Simulation summary

La2NiCu in Amm2 by HSE06 hybrid DFT → density of electronic states g(E) within roughly 0.2 eV on either side of the Fermi level 0.732 states/eV per atom, average electron speed at the Fermi level 4.144 10⁵ m/s
CsNaBr2 in #129, ε_biax = -0.75% in the (001) plane by mTASK (remark: doubtful) → hole conductivity effective mass (directional harmonic mean) 1.517 mₑ
GeSi5 in #156, +2.4% axial strain in the [11-20] direction by r2SCAN meta-GGA → mean lateral strain ε_lat -0.419 %
Cr2VNb2N5 in #1, P1 ordered phase by r2SCAN meta-GGA (remark: doubtful) → largest local magnetic moment (spin contribution) 2.476 Bohr magnetons
C10H4F2O2S in #62 by DD-PBE0 → theoretical band gap 6.12 eV
zinc bromide (ZnBr2), two-dimensional (2D) nanosheet by HSE06@PBE → theoretical band gap 4.74 eV
HfTaNbN3 in P3m1 by DFT-LDA (remark: doubtful: it includes the strain energy of another functional's geometry) → E_form -1.87 eV atom⁻¹
Fe7Al2 in #164 by WC → net magnetic moment μ 1.52 μB/atom